First-principles data

crystal  symmetry  system  functional  remark  result
Ce-doped ZnO (P63mc, 2.08% of Zn sites substituted, 8.8×10²⁰ cm⁻³)  -  periodic array of neutral dopants, at the undoped r2SCAN lattice, site symmetry m  r²SCAN  the same calculation in HSE06 missed its lab check; another form is close in energy, and other methods may prefer it; the relaxation didn't fully converge  [m$_{opt}$(SOC) − m$_{opt}$(no SOC)]/m$_{opt}$(no SOC) for the rigid-band pristine host with the same number of electrons 0.0 %
N dangling bond (backed by two Ga and one Al) near the interface of SiO$_{2}$ on the polar faces of Al$_{0.25}$Ga$_{0.75}$N  -  0.8 Å into the Al0.25Ga0.75N from interface 2, the N face, (000-1), of Al0.25Ga0.75N against SiO2, total charge 0, reaction: N-H → bare N + H on a nearby anion  r²SCAN  one path at one site in one model; only H's modes are counted, with one too many at the saddle; not checked against measurements  ZPE correction to E$_{a}$,fwd with ordinary hydrogen (protium) -0.136 eV; change in forward barrier height due to zero-point energy, deuterated -0.096 eV; ZPE(transition state) − ZPE(final state) for hydrogen -0.116 eV; ΔZPE of the reverse barrier with deuterium -0.082 eV; reaction-energy shift from zero-point motion for ¹H -0.020 eV; zero-point energy correction to the reaction energy, with deuterium -0.014 eV
the reaction CoCp(CO)2* → CoCp(CO)* + CO* on Si-terminated CoSi2(111) precovered with 5.4 CH3 per nm²  -  1.49 nm² cell  harmonic transition-state theory on r2SCAN+rVV10//rev-vdW-DF2  the same calculation in rev-vdW-DF2 missed its lab check on clean surfaces' barriers; the surface itself rearranges; may be too fast, as any rise to the separated fragments isn't counted  lg(k$_{fwd}$/s⁻¹) at 200 °C 10.7; lg(k$_{fwd}$/s⁻¹) at 300 °C 11.1; lg(k$_{fwd}$/s⁻¹) at 400 °C 11.4; common logarithm of the reaction probability per surface collision from the gas phase at 300 °C, layer blocking not included 0.0
slab model of the orthorhombic Pca21 ZrO$_{2}$ (001) surface (free-standing, 6 cation layers)  -  c-axis polarization, 1×2 cell (53 Å²) containing 1 O vacancy and 2 Ga in place of Zr, the dopants in the outermost cation plane on the P− side, with 2 OH⁻ adsorbed on P+ and 2 H⁺ on P−  r2SCAN on r2SCAN+rVV10 geometries  not checked against measurements; sensitive to the arrangement of H  ΔE$_{vac}$(doped) − ΔE$_{vac}$(undoped) with ΔE$_{vac}$ taken as positive minus negative polar face 0.17 eV
4H-silicon carbide  P6$_{3}$mc, No. 186  Si-site Ti paired with a C self-interstitial (Ti$_{\mathrm{Si}}$–C$_{\mathrm{i}}$), 4H polytype, charge +2, on the Si site with 4 C at 1.88 to 1.89 Å and the C site with 4 Si at 1.89 Å, atom: Si with 4 C at 1.84 to 1.89 Å, 1.9 Å from the defect  PBEsol ΔSCF on r2SCAN geometries  such values missed their lab check; the frozen core may make Si's shifts 10 to 20% too large  silicon 2p core-electron binding energy minus its value at the same site in the defect-free lattice 1.08 eV; Si 2p BE shift referenced to the mean over Si sites in the pristine host 1.10 eV
clean RuAl(110)  -  C atom (bonded to H and 2 C, and to Ru of the surface; one of 4 alike) of intact adsorbed phenol, adsorbed at a surface density of 1.00 × 10¹⁴ per cm²  PBEsol ΔSCF on r2SCAN+rVV10 geometries  its lab check passed, but had no case like this  E$_{B}$(C 1s) (E$_{F}$ = 0, calibrated to one experimental line) 284.37 eV
gas-phase reaction SiCl$_{4}$ + PH$_{3}$ → PH$_{2}$SiCl$_{3}$ + HCl  -  -  PBE0-D3(BJ)//ωB97X-D3(BJ)  -  enthalpy of reaction at 298 K 56.9 kJ/mol
(0001) face of bare cobalt  -  ordered monolayer of the carboxylic acid C19H38O2 (R-COOH → RCOO* + ½ H2, R = octadecyl), 5.44 molecules per square nanometre, with 2 in the computational cell  optB88-vdW on rev-vdW-DF2 geometries  not checked against measurements  reaction energy per molecule relative to the uncoated surface and gas-phase molecules (negative = favorable) -3.22 eV
clean m-ZrO$_{2}$($\bar{1}$11)  -  C atom (bonded to 2 H, C and Al; C-C 1.54 Å, C-Al 2.00 Å) of intact adsorbed AlEt3, adsorbed at a surface density of 0.75 × 10¹⁴ per cm²  HSE06 ΔSCF on r2SCAN+rVV10 geometries  not checked against measurements  C 1s core-level shift vs. C bonded to 2 H, C and Al in gas-phase Al(C2H5)3 -0.91 eV
single Cl$_{2}$ molecule on free-standing monolayer hexagonal BN with a four-ring, pyrene-like nanopore of 16 missing atoms, rimmed by 10 atoms each with one H  -  the relaxed defect's two sides differ, and one is called the upper, in its physisorption well on the way in from above  r2SCAN+rVV10  the molecule can also react with the sheet  calculated E$_{LUMO}$ − E$_{HOMO}$ at Γ (122 sheet atoms per periodic cell) 1.56 eV
ferroelectric orthorhombic hafnium oxide  -  Hf-site Sc (Sc$_{\mathrm{Hf}}$), charge 0, spin 1/2, about C1 symmetry, nucleus: Hf with 7 O at 2.03 to 2.24 Å, 2.24 Å from the atom with the most spin  DD-PBE0 on HSE06 geometries  a lower, rearranged state exists; the electron may be partly the host's own; the isotropic part lacks core polarization  isotropic component of the ¹⁷⁷Hf hyperfine tensor -14.8 MHz; dipolar ¹⁷⁷Hf hyperfine coupling constant T (A∥ = a$_{iso}$ + 2T) 0.29 MHz
gaseous TiH  -  name: titanium monohydride  PBE0-D3(BJ)//ωB97X-D3(BJ)  -  adiabatic electron affinity 0.57 eV